Calculated properties

At the harmonic transition-state theory on r²SCAN+rVV10//rev-vdW-DF2 level, the reaction H2O* + O* → 2 OH* on Si/Ti-terminated C54-TiSi2(131) (axes a < b < c) (remark: the same calculation in rev-vdW-DF2 missed its lab check on barriers) shows a log10 of the forward reaction rate per site in s⁻¹ at unit coverages and 200 °C of 8.1, a log10 of the forward reaction rate per site in s⁻¹ at unit coverages and 300 °C of 8.8, a log10 of the forward reaction rate per site in s⁻¹ at unit coverages and 400 °C of 9.3 and a log10 of the backward rate constant in site⁻¹ s⁻¹ at 300 °C and unit coverages of 8.0. At the LAK on r²SCAN geometries level, Si:V (Fd-3m, 3.12 at.% substitutional, N_V = 1.5×10²¹ cm⁻³) (periodic array of neutral dopants, at the undoped r2SCAN lattice, no spin-orbit coupling) (remark: not checked against measurements; its carriers are neither clearly free nor bound; the valence band edge is ill-defined) shows a Ē(V d, majority spin, VB) − E_VBM of -0.65 eV, a bottom of the majority-spin V d level in the valence band (above the valence band edge) of -1.68 eV, an upper edge of the V d states within the valence band in the majority-spin channel, referred to the VBM of -0.27 eV, a filling of the majority-spin V d level in the valence band of 100 % and a share on V of the majority-spin V d level in the valence band of 58 %. At the HSE06 level, Cu on Ti's site in rutile TiO2 in P42/mnm (net spin 2 μB at charge -1 and 1 μB at charge -2) (remark: depends on the cell's size; such values missed their lab check) shows an energy released on relaxing charge state -1 from the equilibrium geometry of charge state -2 to its own of 0.84 eV, a S (q = -1, from the q = -2 geometry) of 32, a ħΩ (charge -1, -1/-2 configuration coordinate) of 20 meV, an energy released on relaxing charge state -2 from the equilibrium geometry of charge state -1 to its own of 0.84 eV, a S (q = -2, from the q = -1 geometry) of 31 and a ħΩ (charge -2, -1/-2 configuration coordinate) of 21 meV. According to rev-vdW-DF2, the dissociation step *Rh(CH2CHCH2)(CO)2 → *Rh(CO)2 + *CH2CHCH2 on H/Rh(211) with 11.2 H atoms per nm² already on the surface (1.07 nm² cell) (remark: this method missed its lab check on clean surfaces' barriers; it binds differently on the clean surface; the clean surface's value is doubtful) has a change in apparent activation energy relative to the clean surface, both measured from the gas phase of 1.35 eV. At the r²SCAN level, an ordered alloy with N on 1 of 8 P sites in InP in F-43m (neutral In8P7N cell of symmetry F-43m, in tension along [111], other stresses relaxed) shows an energy relative to the unstrained structure at 1% tensile strain of 0.9 meV per atom, an energy relative to the unstrained structure at 2.5% tensile strain of 5.4 meV per atom, an energy relative to the unstrained structure at 5% tensile strain of 21.4 meV per atom, an energy relative to the unstrained structure at 7.5% tensile strain of 47.0 meV per atom, an energy relative to the unstrained structure at 8.8% tensile strain of 62.9 meV per atom and an energy relative to the unstrained structure at 10% tensile strain of 80.5 meV per atom. According to r²SCAN, Cl-doped wurtzite CdSe (P6₃mc) with 6.25% of the Se sites replaced by Cl (1.1×10²¹ cm⁻³) (periodic array of neutral dopants, at the undoped r2SCAN+rVV10 lattice, no spin-orbit coupling) (remark: the same calculation in HSE06 missed its lab check) has a calculated host band gap change from the same number of free electrons alone (jellium countercharge, no dopant atoms) of -0.033 eV, an absorption-edge blueshift for the pristine host with as many added electrons and a uniform compensating background of 1.533 eV, an electron optical effective mass (undoped host, same electron concentration, jellium background) of 0.469 m₀ and an unscreened Drude plasma energy with the dopants replaced by jellium at the same free-electron density of 1.80 eV. According to PBEsol + defect scattering theory, the N interstitial adjacent to an Al monovacancy in Al2La in Fd-3m, cubic (remark: not checked against measurements) has a specific residual resistivity (dilute limit) of 43.7 μΩ cm per at.%. At the TASK level, Si interstitial near the SiO2/Si3N4 interface (6.6 Å into the amorphous Si3N4 from interface 2, bonded to 4 N at charge +4, bonded to 1 H + 2 N + 1 Si at charge -2) (remark: one site in one model; its rebonding leaves an atom further out short of a bond; the defect moves or rebonds away from this site; not converged with the cell's size; the same calculation in HSE06 missed its lab check) shows a U_eff = E(q+1) + E(q−1) − 2E(q) at q = +2 of 1.95 eV and a U_eff = E(q+1) + E(q−1) − 2E(q) at q = +1 of -0.18 eV. At the PBEsol level, the anatase polymorph of TiO2 with 1 Zn and 2 Sb incorporated substitutionally at Ti sites for every 16 formula units (lowest arrangement found, stress-free, space group C2) (remark: not checked against measurements) shows a lowest zone-centre optical mode frequency (48-atom cell, LO–TO splitting neglected) of 64 cm⁻¹ and a frequency of the hardest optical Γ mode in the 48-atom cell with no LO-TO correction of 838 cm⁻¹. At the optB88-vdW//rev-vdW-DF2 level, the reaction Al(N(CH3)2)(iPr-amd)* → Al(iPr-amd)* + N(CH3)2* on Al-terminated NiAl(100) (iPr-amd: N,N'-diisopropylacetamidinate) (remark: the same calculation in rev-vdW-DF2 missed its lab check) shows a forward activation barrier from the adsorbed reactant of 0.91 eV. At the rev-vdW-DF2//r²SCAN+rVV10 level, the etch step (*Ge)SiH2Cl + HF(g) → *GeH + SiH2ClF(g) (HF breaking the last Si-Ge back bond) on Ge(111) surface with each topmost Ge atom bonded to one H atom (1.25 nm² cell) (remark: not checked against measurements) shows a reactant adsorption energy (negative if bound) of -0.23 eV, an energy of the separated products relative to the separated reactants of -0.82 eV, a reaction energy from separated reactants to adsorbed products of -1.01 eV and a desorption energy of the gas-phase product of 0.20 eV. According to r²SCAN ΔSCF on r²SCAN+rVV10 geometries, an N atom (in C9H24HfN3; bonded to 2 C and Hf, and to Al of the surface; one of 2 alike) of reacted Hf(NEtMe)4 (split into C9H24HfN3 (on Al and N) and C3H8N (on Al)) on clean AlN(10-10) slab (coverage 0.59 per nm²) (remark: its lab check passed, but had no case like this; other products may be lower) has a BE(N 1s) relative to E_vac of the surface prior to adsorption (single-line experimental calibration) of 403.54 eV, a binding energy offset of the nitrogen 1s photoemission peak from the substrate's own peak of 2.43 eV, an initial-state term of ΔEB(N 1s) relative to the substrate line of 2.02 eV and a final-state relaxation term in BE(N 1s) − BE(substrate N 1s) of 0.41 eV. At the HSE06 ΔSCF on r²SCAN+rVV10 geometries level, a surface Al atom (bonded to 3 O, and to F of the adsorbate; 0.4 Å above the adsorbate-free surface's top heavy atom) beside reacted SF4 (split into F3S (on O) and F (on Al)) on Al2O3(0001) (α phase, clean surface) (coverage 0.73 per nm²) (remark: its lab check passed, but had no case like this; its calibration, in a metal, may not carry over; other products may be lower) shows a BE(Al 2p3/2) relative to E_vac of the surface prior to adsorption (single-line experimental calibration) of 77.97 eV. According to r²SCAN ΔSCF on r²SCAN+rVV10 geometries, an F atom (in F4S, which has no bond to the surface; bonded to S; one of 2 alike) of reacted SF6 (split into F4S (with no bond to the surface) and 2 × F (on Si)) on dimer-reconstructed Si0.5Ge0.5(100) bearing OH on Si and H on Ge in all dimers, in an alternating left-right pattern along the row (coverage 0.82 per nm²) (remark: not checked against measurements; one random arrangement of the alloy; other products may be lower; less sure, as electrons probably drifted into a level that the hole pulls down) has a F 1s core-electron binding energy shift (ΔCEBE) relative to F bound to S in an isolated SF6 molecule of -2.02 eV and a core-hole screening part of the F 1s CLS relative to F bonded to S in an isolated SF6 molecule of -2.13 eV. At the HISS level, a C-on-O substitution in HfO4Zr in Pc, monoclinic (on the O site with 1 Hf + 2 Zr neighbours at a mean 2.11 Å, net spin 0 μB at charge 0 and 1 μB at charge -1, in a metastable form at charge -1) (remark: one charge is never the lowest (negative U); a lower electronic state was found; the host also self-traps holes; such values missed their lab check) shows a vertical optical emission energy, defect to valence band, charge -1 before capture of 2.22 eV. At the PBEsol on r²SCAN geometries level, interstitial Rh in OH-containing a-SiO2 at one OH group per six Si (mean over cells' lowest sites) (remark: not checked against measurements; the glass is a bond-switching model) shows a trap level Et − Ev (2+/+) of 1.01 eV, a trap level Et − Ev (+/0) of 2.40 eV and a trap level Et − Ev (0/-) of 3.59 eV. At the r²SCAN+rVV10 level, cerium-doped ZrO2 in the polar Pca2_1 phase, Ce on 12.5% of cation sites ((001) film at 0% biaxial strain, one quasi-random Zr28Ce4O64 cell, uniform polarization reversal through the tetragonal structure) shows an average relative displacement of anions and cations on polarization reversal of 0.530 angstrom and an effective charge per anion over the polarization reversal path of -1.95 e. At the rev-vdW-DF2 level, Si2H6 adsorbed on Ni-terminated δ-Ni2Si(100) (axes b < a < c) precovered with 13.4 Si per nm² (1.05 nm² cell) (remark: this method missed its lab check on clean surfaces) shows an E_ads (negative if bound) of -0.45 eV. At the HSE06 ΔSCF on r²SCAN+rVV10 geometries level, an N atom (bonded to H, C and Si; accepting an H bond from O) of intact adsorbed SiH2(NHtBu)2 on OH-terminated m-ZrO2(-111) (4.5 bridging OH nm⁻²) (coverage 0.75 per nm²) (remark: not checked against measurements; a bond of the surface opens) shows a core-level N 1s binding-energy shift (relative to N bonded to H, C and Si in gaseous SiH2(NHtBu)2) of -0.72 eV. At the HSE06 level, monoclinic (P21/c) ZrO2 with Tb on 18.8% of the cation sites and compensating vacancies on 4.69% of the O sites (stress-free, one quasi-random Zr26Tb6O61 cell) (remark: not checked against measurements; 4f levels left out) shows a calculated band-gap energy (counting any defect levels) of 5.24 eV. According to LAK on r²SCAN geometries, a Zn atom (bonded to 4 O; 3.56 Å from the defect) at interstitial H (charge -1; as a hydroxyl; nearest metals In at 2.3 Å, Zn at 2.4 Å, In at 2.5 Å, In at 2.7 Å and In at 2.9 Å) in amorphous In-Ga-Zn-O (In:Ga:Zn = 10:1:1) (remark: such values missed their lab check; a learned potential made the glass; it may ionize in a larger cell; metals trap two of the electrons, and in HSE06 such forms are almost never as stable as charge +1; includes a lasting rearrangement of the glass) has a C_Q(⁶⁷Zn) of 18.3 MHz. According to r²SCAN on HSE06 geometries, a Mg-on-Hf substitution adjacent to a Mg-on-Hf substitution in polar orthorhombic HfO2 in Pca21, orthorhombic (charge -1, spin 1/2, about C1 symmetry, nucleus: Mg with 7 O at 1.95 to 2.35 Å, part of the defect, 2.06 Å from the atom with the most spin) (remark: this charge is never the stable one; the electron may be partly the host's own; the sign means little, as η is near 1) has a ²⁵Mg quadrupolar coupling constant CQ of 6.18 MHz. According to r²SCAN+rVV10 with HSE06 band edges + a polaron self-interaction correction, a Gd-on-Zn substitution in TeZn (remark: spin-orbit coupling matters here, and is left out; a charge may not be stable; this method missed its lab check; 4f levels left out) has a trap level Et − Ev (+/0) of 1.79 eV and a trap depth Ec − Et (+/0) of 0.53 eV. At the HSE06 level, a Cd-on-Mg substitution in MgSe8Zn7 in F-43m, cubic (an ordered alloy) shows an only thermodynamically stable charge state of 0.00 e. According to PBEsol, tetragonal (P42/nmc) HfO2 with Ba on 6.25% of the cation sites and compensating vacancies on 3.12% of the O sites (clamped to the polar phase's (111) plane at +2% biaxial strain, in its own lowest orientation, one quasi-random Hf30Ba2O62 cell) (remark: not checked against measurements; the tetragonal cell is distorted, and is tetragonal only on average) has an orientationally averaged ε∞ of 5.02. At the LAK on r²SCAN geometries level, a Ga atom (bonded to 4 O; to 5 O without the defect; 2.11 Å from the defect) at an O vacancy holding two H (charge +2; as one H on metal and a hydroxyl; the missing O was bonded to 1 In and 2 Ga; nearest metals Ga at 2.0 Å, Ga at 2.1 Å, In at 2.4 Å, In at 3.0 Å and Ga at 3.7 Å) in amorphous In-Ga mixed oxide with a molar In-to-Ga ratio of 2:1 (remark: such values missed their lab check; a learned potential made the glass) shows a gallium-71 quadrupolar coupling C_Q of 19.4 MHz. According to HSE06, interstitial Fe in Al7BN8 in Cm (an ordered alloy) (remark: a lower state may be missing; a charge may not be stable; the carriers may be the host's own; this method missed its lab check) has a lowest charge state that is stable of -3 e. At the RPBE on r²SCAN geometries level, Pd_i in amorphous TiSi (relaxed from the largest voids, mean over sites) (remark: the same calculation in r2SCAN missed its lab check; a learned potential made the glass; single hops understate the barrier to diffusion) shows a minimum migration energy for one hop of 1.14 eV and a saddle-point energy of the lowest-barrier hop relative to bulk Pd of 0.46 eV. At the r²SCAN+rVV10 level, an adsorbed Al monomer on Mo(110) stretched biaxially by 1.5% shows a shortest interatomic distance to Mo at the equilibrium adsorption site (lowest in energy) of 2.54 angstrom, a perpendicular height over the clean surface's highest atom, in the most favorable site of 1.90 angstrom, a Bader charge at the lowest-energy site of 0.55 e and an adatom local spin magnetic moment, magnitude, by Hirshfeld analysis at the energetically most favourable site of 0.00 μ_B. At the r²SCAN level, an O atom (bonded to 4 In; 3.90 Å from the defect) at an O vacancy with one H 3.3 Å away (charge -1; as H on metal; the missing O was bonded to 3 In; the metals nearest to the vacant site are In at 1.4 Å, In at 1.9 Å, In at 2.3 Å, In at 3.1 Å and In at 3.8 Å) in am-In2O3 (remark: such values missed their lab check; a learned potential made the glass; metals trap two of the electrons, and in HSE06 such forms are almost never as stable as charge +1) shows a nuclear quadrupole coupling constant C_Q of ¹⁷O of 2.66 MHz and an electric-field-gradient (EFG) asymmetry η of 0.29. At the rev-vdW-DF2 level, P_O in free-standing monolayer BiOCl (remark: such values missed their lab check) shows a trap level Et − Ev (2+/+) of 1.56 eV, a trap depth Ec − Et (2+/+) of 1.19 eV, a defect level ε(+2/+1) with respect to the vacuum level of -6.10 eV, a trap level Et − Ev (-/2-) of 3.61 eV, a trap depth Ec − Et (-/2-) of -0.86 eV and a defect level ε(-1/-2) with respect to the vacuum level of -4.05 eV. At the r²SCAN+rVV10 level, the etch step (*CH2)Si(CH3)3 + H2O(g) → *CH3 + Si(CH3)3(OH)(g) (H2O breaking the last Si-C back bond) on α-cristobalite SiO2(101) surface with 4.9 single silanols/nm² (1.63 nm² cell) shows an E_HOMO of the reacted slab (E_vac = 0, any gas product removed) of -7.98 eV, an E_LUMO of the reacted slab (E_vac = 0, any gas product removed) of -1.35 eV and a change in outward dipole moment per cell after the reaction step and removal of any gaseous product, relative to the surface before the step of 0.00 e Å.